* HfZr2S2Se4 [#156], ε_biax = +1.5% in the (0001) plane: r²SCAN+rVV10 volume 25.1 Å^3/atom